When LiCaP [P-62m] is calculated with LDA, the reciprocal of the direction-averaged inverse hole effective mass is 0.304 m0.
We ran LDA on Zr2GeSiO8 [I-4] (-3% uniaxial strain along [100], other dimensions held) and found that its reciprocal of the direction-averaged inverse hole effective mass is 1.293 m0 and its σ_uniaxial (tensile > 0) is -13.98 GPa.
We ran PBEsol on Ge6SeTe5 [Cm] (-1% biaxial strain in the (001) plane) (remark: doubtful) and found that its reciprocal of the direction-averaged inverse hole effective mass is 0.065 m0.
When Ruddlesden-Popper Sr2SnO4 [I4/mmm] is calculated with PBEsol, the reciprocal of the direction-averaged inverse hole effective mass is 1.311 m0.
When CsGeI2Br [Pmmm] (+1% biaxial strain parallel to (001)) is calculated with PBEsol, the reciprocal of the direction-averaged inverse hole effective mass is 0.323 m0, the energy relative to the unstrained structure is 0.959 meV/atom and the average in-plane stress (tensile positive) is 0.434 GPa.
When TiSi2C3 [P3m1] (-1.5% biaxial strain parallel to (0001)) is calculated with PBEsol (remark: doubtful), the reciprocal of the direction-averaged inverse hole effective mass is 0.840 m0.
We ran PBE on Ge2SiN4 [Pm] (remark: doubtful) and found that its reciprocal of the direction-averaged inverse hole effective mass is 1.543 m0.
We ran PBE+D3(BJ) on ordered WSe1.5S0.5 [Cm] (+1.5% biaxial strain parallel to (100)) and found that its reciprocal of the direction-averaged inverse hole effective mass is 0.707 m0, its energy relative to the unstrained structure is 6.291 meV/atom and its average in-plane stress (tensile positive) is 3.482 GPa.
We ran SCAN on 24R-silicon carbide (+3% biaxial strain parallel to (0001)) and found that its reciprocal of the direction-averaged inverse hole effective mass is 0.491 m0. In the lab, unstrained SiC (6H, P63mc) shows a hole mass of 1 m_e.
When ordered CdS0.5Se0.5 [I212121] (+2% biaxial strain parallel to (001)) is calculated with LDA, the reciprocal of the direction-averaged inverse hole effective mass is 0.124 m0.
When a freestanding sheet of gallium telluride (strained -1% along both in-plane axes) is calculated with LDA, the reciprocal of the direction-averaged inverse hole effective mass is 2.224 m0.
We ran TASK on ordered MgTe0.25Se0.75 [P-43m] (remark: doubtful) and found that its reciprocal of the direction-averaged inverse hole effective mass is 0.655 m0.